HISS predicts that the (11$\bar{2}$0) facet of KZnP (P6$_{3}$/mmc, hexagonal) (10.1 Å thin film) has a calculated bandgap of 2.23 eV.

HSE06 gives the (101) facet of Y$_{5}$Sn$_{3}$ (I4/mcm, tetragonal) (8.1 Å thin film) a calculated bandgap of 0.00 eV.